epsilon-Al8Fe5, Ti replacing Fe (12-fold site), 1-in-10 replacement
functional: SevenNet-0 (machine-learned potential)
energy of substitution: -0.10 eV